1. amorphous In-Ga-Zn oxide (In:Ga:Zn = 1:3:2), O atom (bonded to 1 In, 1 Ga and 2 Zn; 3.57 Å from the defect) at an O vacancy holding one H (charge -1; as H on metal; the missing O was bonded to 2 Ga and 1 Zn; nearest metals Ga at 1.6 Å, Zn at 1.7 Å, Ga at 1.9 Å, Ga at 2.9 Å and Zn at 3.4 Å): r²SCAN (remark: not checked against measurements; a learned potential made the glass; it may ionize in a larger cell; metals trap two of the electrons, and in HSE06 such forms are almost never as stable as charge +1; without the cell's charged background, about 0.2 eV higher per unit of positive charge; with the core hole its sign may differ) ΔE<sub>B</sub>(O 1s, initial state) with respect to the pristine-film O average 0.16 eV, initial-state ΔBE(O 1s) vs. the same atom without the defect -0.04 eV
2. gas-phase dissociation AsMe2(NEt2) → AsMe(NEt2) + CH3: r²SCAN-D4//ωB97X-D3(BJ) (remark: not checked against measurements) bond dissociation energy at 0 K 2.31 eV
3. amorphous Al2O3 on amorphous InGa3Zn2O8, O atom (bonded to 2 Ga at 1.79 to 1.93 Å and 1 In at 2.15 Å; 4.6 Å from the defect's centre; 4.6 Å into the amorphous InGa3Zn2O8 from the interface) at an O vacancy (charge 0; 6.5 Å into the amorphous InGa3Zn2O8 from the interface) in a stack: PBEsol ΔSCF on HSE06 geometries (remark: atoms' shifts narrowly missed their lab check; one small model of the interface; not converged with the cell's size) ΔE<sub>B</sub>(O 1s) referenced to the average line position inside the a-InGa<sub>3</sub>Zn<sub>2</sub>O<sub>8</sub> layer without the defect -0.53 eV, initial-state term of the O 1s XPS chemical shift, measured from the mean peak position within the amorphous InGa<sub>3</sub>Zn<sub>2</sub>O<sub>8</sub> layer of the model without the defect -0.61 eV
4. bare Pt(111), Cl atom (bonded to 3 Pt of the surface) of the adsorbed product of the step TaCl5 → TaCl4* + Cl*, coverage 0.94 per nm²: PBEsol ΔSCF on r²SCAN+rVV10 geometries (remark: its lab check passed, but had no case like this; the program warned about the relaxation's electronic state; the product may have lower forms) Cl 2p3/2 binding energy (referenced to the Fermi level, calibrated to one measured line) 198.54 eV
5. HZO [Pc], Ta-for-Hf substitution complexed with a Ga-for-Hf substitution (TaHf–GaHf), polar orthorhombic phase, Hf and Zr in alternate (001) planes, charge +1, spin 1/2, about C1 symmetry, nucleus: O with 1 Hf at 2.03 Å, 1 Ga at 2.04 Å and 1 Zr at 2.16 Å, 2.53 Å from the atom with the most spin: DD-PBE0 on HSE06 geometries (remark: a lower, rearranged state exists) ¹⁷O isotropic hyperfine coupling constant -17.3 MHz, anisotropic ¹⁷O hyperfine coupling constant b (A∥ = a + 2b) -18.6 MHz, ¹⁷O quadrupolar coupling constant C<sub>Q</sub> -2.13 MHz, integrated spin magnetization in the atom's Voronoi volume 0.109 electrons
6. wurtzite gallium nitride, vacancy on the Ga sublattice complexed with a B-for-Ga substitution (VGa–BGa), ground-state structure at each charge state q: r²SCAN (remark: not checked against measurements) charge-state -1 relaxation volume, Fermi level pinned to the valence band edge -10.7 Å³, ΔV<sub>rel</sub> (q = -1, E<sub>F</sub> = E<sub>C</sub>) -16.4 Å³, sensitivity of the defect formation energy to biaxial tensile strain in the (001) plane, charge state -1, electron chemical potential at the VBM 219 meV/%, rate of change of the formation energy with uniaxial-stress tensile strain along [100], q = -1, Fermi energy at the valence band edge, lowest value over orientations 31 meV/%, maximum strain derivative of the defect formation energy over orientations, uniaxial tension along [100], charge state -1, Fermi level at the VBM 101 meV/%
7. gas-phase dissociation Zr(OMe)4(SMe2)⁺ → Zr(OMe)3(SMe2) + OCH3⁺ (rearranged): ωB97M-V//ωB97X-D3(BJ) (remark: not checked against measurements) dissociation energy at 0 K 4.11 eV
8. monoclinic hafnium oxide [P2<sub>1</sub>/c], Sr-for-Hf substitution complexed with a N-for-O substitution (SrHf–NO), net charge +3, at the O lattice position having 3 Hf atoms 2.04 to 2.14 Å away: r²SCAN Bader partial charge q on one oxygen atom lying 1.6 Å from the defect center -0.75 e, Bader partial charge q on one oxygen atom lying 1.7 Å from the defect center -0.72 e, Bader partial charge q on one hafnium atom lying 2.7 Å from the defect center 2.56 e, mean Bader charge on the 2 O atoms in the lower-valued of 2 groups at 2.9 Å from the defect centre -1.33 e, net Bader charge of one oxygen atom located 2.9 Å from the center of the defect, for the higher-valued of 2 kinds of site there -1.28 e, Bader partial charge q on one oxygen atom lying 3.1 Å from the defect center -1.35 e
9. amorphous In-Zn mixed oxide with a molar In-to-Zn ratio of 1:2, O atom (bonded to 2 In and 2 Zn at 1.97 to 2.19 Å), no defects, quench #3: r²SCAN (remark: such values missed their lab check; a learned potential made the glass) oxygen-17 quadrupolar coupling C_Q 3.32 MHz, η (EFG) 0.75
10. non-crystalline In–Ga–Zn oxide with [In]:[Ga]:[Zn] = 1:3:6, O atom (of a hydroxyl; neighbours Zn at 1.99 Å (which has 4 O), Zn at 2.01 Å (4 O), Zn at 2.04 Å (4 O); H at 0.971 Å; 0.97 Å from the defect) at interstitial H (charge +1; as a hydroxyl; nearest metals Zn at 2.5 Å, Zn at 2.5 Å, Zn at 2.6 Å, Ga at 3.1 Å and In at 3.6 Å): r²SCAN with a full core hole (remark: such values missed their lab check; a learned potential made the glass; includes a lasting rearrangement of the glass) defect-induced shift of the same atom's O K-edge onset 1.92 eV, change in oxygen K-edge X-ray absorption centroid energy from that of the same atom without the defect 0.63 eV
11. reaction Al(CH3)2Cl* → Al(CH3)Cl* + CH3* on Al-terminated γ-TiAl(110) precovered with 3.7 CH3CH(CH3)O per nm², A = 1.37 nm²: harmonic transition-state theory on rev-vdW-DF2 (remark: this method missed its lab check on clean surfaces' barriers; the layer rearranges into a higher form than its reference, and a lower one may exist; the search may have missed a lower arrangement of the layer; any barrier to entering the layer is left out; no saddle, as the path falls straight to the products; may be too fast, as any rise to the separated fragments isn't counted) log10 of the unblocked reaction probability per gas-surface encounter at 300 °C (no blocking by the layer) -5.3
12. gaseous In(OMe), name: methoxoindium: binary-encounter-Bethe (BEB) theory on G0W0 levels//ωB97X-D3(BJ) (remark: not checked against measurements) electron energy at the ionization cross section maximum 78 eV
13. amorphous SiO2 with 4.1 OH per nm², band of the O-H stretch of OH bonded to Si (2 modes per cell) at the reacting site after the step O-H* + O-MoOCl3* → (O)2MoOCl2* + HCl (earlier: MoOCl4 binds at O-H and loses Cl as HCl), 1.5 nm² cell: rev-vdW-DF2 (remark: such values missed their lab check in r2SCAN+rVV10; one small patch, and a learned potential made the glass; the product may have lower forms) intensity-weighted mean harmonic frequency 3715 cm^-1
14. zinc-blende CdTe [F-43m], interstitial Te, net spin 0 μB at charge +2 and 1 μB at charge +1: DD-r²SCAN (remark: the same atoms are lower as another defect) ε(+2/+1) − E<sub>v</sub> 0.11 eV, E<sub>c</sub> − ε(+2/+1) 1.68 eV
15. gaseous AlCl(NEt2), name: chloro(diethylamido)aluminium: binary-encounter-Bethe (BEB) theory on G0W0 levels//ωB97X-D3(BJ) (remark: not checked against measurements) total electron-impact ionization cross section Q<sub>ion</sub>(10 eV) 0.489 Å², total electron-impact ionization cross section Q<sub>ion</sub>(12 eV) 1.17 Å², total electron-impact ionization cross section Q<sub>ion</sub>(15 eV) 3.57 Å², total electron-impact ionization cross section Q<sub>ion</sub>(20 eV) 8.41 Å², total electron-impact ionization cross section Q<sub>ion</sub>(30 eV) 15.1 Å², total electron-impact ionization cross section Q<sub>ion</sub>(50 eV) 20.2 Å²
16. HCOOH* → COOH* + H* on Mo(110) precovered with 2.9 (CH<sub>3</sub>)<sub>3</sub>CN/nm², A = 1.75 nm²: rev-vdW-DF2 (remark: this method missed its lab check on clean surfaces' barriers; the clean surface's cell may differ in width) TS energy shift, covered minus clean surface, gas-referenced 0.17 eV
17. normal spinel magnesium aluminate, W-for-Mg substitution (WMg): HSE06 zero-phonon line for hole capture in charge state +1 4.40 eV, structural relaxation energy after a defect of charge +1 captures a hole 1.72 eV, avg. phonon energy (h⁺ capture at q = +1) 65 meV, lower-bound estimate of the Huang–Rhys parameter S for hole trapping in charge state +1 26.4, classical hole capture barrier (q = +1) 1.04 eV, PL peak position for radiative hole capture by the +1 charge state 2.68 eV
18. the reaction Si(CH3)2(OC(CF3)(CHC(CF3)(O)))* → Si(CH3)(OC(CF3)(CHC(CF3)(O)))* + CH3* on Cu(111): rev-vdW-DF2 (remark: this method missed its lab check) transition-state energy relative to the adsorbed reactant 1.05 eV
19. amorphous In-Ga mixed oxide with a molar In-to-Ga ratio of 2:1, metal atom (of those within 4 Å) whose 1s level changes most at interstitial H (charge +1): LAK ΔSCF on r²SCAN geometries (remark: not checked against measurements; a learned potential made the glass; without the cell's charged background, about 0.2 eV higher per unit of positive charge; some sites include a lasting rearrangement of the glass) Ga 2p binding energy minus its mean value in the defect-free film (averaged over 14 Ga sites) 0.17 eV, lowest Ga 2p binding energy shift among 14 Ga sites with respect to the Ga average in the defect-free film -0.32 eV, Ga 2p core-level shift (CLS) from the mean Ga 2p BE of the defect-free film, maximum across the 14 sites that are Ga 0.35 eV, Ga 2p core-level shift (CLS) averaged over the 7 sites with 4 O as bonded neighbours and referenced to the mean Ga binding energy in the defect-free film 0.11 eV, Ga 2p core-level shift (CLS) averaged over the 4 sites with 5 O as bonded neighbours and referenced to the mean Ga binding energy in the defect-free film 0.20 eV, Ga 2p core-level shift (CLS) averaged over the 3 sites with 6 O as bonded neighbours and referenced to the mean Ga binding energy in the defect-free film 0.24 eV
20. bixbyite In2O3 [Ia-3], Br on O's site, net spin 0 μB at charge +3 and 1 μB at charge +2: HSE06 (remark: from an extrapolated curve; such barriers missed their lab check, and real ones can be far lower) classical electron-capture energy barrier from the crossing of the configuration-coordinate curves, initial charge +3 0.01 eV, activation barrier for capture of an electron at charge +3, Marcus model 0.02 eV
21. cubic diamond (carbon), substitutional Ge dopant complexed with a substitutional Al dopant (GeC–AlC), ground-state structure at each charge state q: DD-r²SCAN minimum principal component of the elastic dipole tensor, charge state +1, Fermi level at the valence band maximum (positive for expansion) 20.1 eV, middle principal elastic dipole moment at charge +1, Fermi level at VBM (sign convention: positive expands the crystal) 66.3 eV, highest principal component of the elastic dipole tensor, P<sub>max</sub> (charge state +1, Fermi level at the valence band maximum, positive for expansion of the host) 66.3 eV
22. β-Ga2O3 [C2/m], P on O's site, on the O site with 4 Ga neighbours at a mean 2.01 Å, and after taking an electron on the O site with 3 Ga neighbours at a mean 1.87 Å, net spin 0 μB at charge +7 and 1 μB at charge +6: r²SCAN (remark: it has rearranged away from the named sites; the same atoms are lower as another defect; one charge is never the lowest (negative U); an unsure charge correction; from an extrapolated curve; such values missed their lab check) lattice relaxation energy in charge state +6, starting from the relaxed structure of charge state +7 2.56 eV
23. one HF molecule on suspended monolayer h-BN containing an 16-atom pore of four rings fused as in pyrene, edged by 10 atoms each terminated with one H, side-asymmetric relaxed defect, upper side defined by convention: HSE06-D3(BJ) on r²SCAN+rVV10 geometries (remark: r2SCAN+rVV10 missed its lab check on the few such cases measured) adsorption energy (in its physisorption well on the way out below, negative if bound) -0.250 eV, adsorption energy (in its physisorption well on the upper side on the way in, negative if bound) -0.214 eV
24. gas-phase dissociative ionization e⁻ + Sc(NH2)(OiPr)2 → Sc(OiPr)2⁺ + NH2 + 2 e⁻: B2GP-PLYP-D3(BJ)//ωB97X-D3(BJ) (remark: not checked against measurements) 0 K thermochemical limit for the reaction 9.75 eV
25. an O vacancy with 2 La in place of 2 Hf beside it near the interface of amorphous HfO2 on amorphous InGaZnO4, 5.7 Å into the amorphous HfO2 from interface 1: HISS (remark: one site in one model; shallow levels aren't counted) most stable defect charge state with the Fermi energy at the amorphous InGaZnO<sub>4</sub> valence-band edge 2 e, equilibrium charge state at E<sub>F</sub> = E<sub>C</sub> in a-InGaZnO<sub>4</sub> 0.00 e
26. SiC (polytype 3C, space group F-43m, dopant Ti, Si-site dopant occupancy 3.12%, concentration 1.5×10²¹ cm⁻³), neutral dopants in a periodic supercell, undoped r2SCAN lattice parameters, without SOC: r²SCAN (remark: not checked against measurements) free carriers per dopant in the host bands 0.00
27. an adlayer of atomic F on Al/Ru-terminated RuAl(110), 1.01 nm² cell: rev-vdW-DF2 work function at a coverage of 1.0 per nm² 4.98 eV, mean Bader charge per adsorbate at 1.0 per nm² -0.92 e, work function at a coverage of 3.9 per nm² 5.16 eV, mean Bader charge per adsorbate at 3.9 per nm² -0.91 e, work function at a coverage of 5.9 per nm² 5.22 eV, mean Bader charge per adsorbate at 5.9 per nm² -0.90 e
28. gas-phase dissociative electron attachment e⁻ + CrCp(OH) → Cr(OH) + Cp⁻: r²SCAN-D4//ωB97X-D3(BJ) (remark: not checked against measurements) 0 K thermochemical limit for the reaction 1.42 eV
29. α-alumina, Mg-for-Al substitution complexed with a C-for-O substitution (MgAl–CO), charge +1, atom: C with 2 O at 1.55 to 1.59 Å, 2 Al at 2.02 to 2.06 Å and 1 Mg at 2.13 Å, part of the defect: PBEsol ΔSCF on r²SCAN geometries (remark: such values missed their lab check; less sure, as charge may have moved towards the hole) ΔE<sub>B</sub>(C 1s) relative to C_Al (q = +1) -5.19 eV
30. the reaction NH2* + O* → NH* + OH* on Rh(100): rev-vdW-DF2 (remark: the barrier may be too low, as DFT didn't follow the whole path) r(N···H) of the scissile bond in the transition structure 1.38 Å, d<sub>TS</sub>(H-O), forming bond 1.14 Å, imaginary frequency of the transition state (magnitude, rigid slab) 844 cm^-1, net adsorbate charge at the transition state from Bader analysis -0.92 e, zero-point energy correction to the forward activation energy -0.12 eV
31. hydroxylated anatase TiO<sub>2</sub> (001) facet with 4.7 singly coordinated OH groups per nm², surface Ti atom (bonded to 5 O, and to O of the adsorbate; 1.5 Å below the adsorbate-free surface's top heavy atom) beside intact adsorbed EtCOOH, surface concentration Γ = 0.78 nm⁻²: HSE06 ΔSCF on r²SCAN+rVV10 geometries (remark: the real surface's full reconstruction is left out; its calibration, in a metal, may not carry over; less sure for a transition metal in a compound) Ti 2p3/2 core-level binding energy (CLBE, from the surface's pre-adsorption vacuum level, aligned to one measured peak) 464.04 eV
32. silicon-I, substitutional Nb dopant (NbSi): r²SCAN Nb dopant offset from the lattice site at q = 0 0.28 Å